MACE-MPA-0 (machine-learned potential) run on Ga1 Ni2 V1 (P63/mmc), neutral missing gallium atom, 32-atom supercell, elemental reference states finished: E_form = 2.3 eV
mBEEF run on hexagonal gallium(III) sulfide, carbon substituting for sulfur (site 3 of 3), 1 out of 18 finished: theoretical widest band gap in the vicinity of the Fermi level = 1.966 eV, theoretical energy separation between the highest filled and lowest empty states = 1.966 eV [experimental value: undoped Ga2S3 (Cc): band gap 2.8 eV]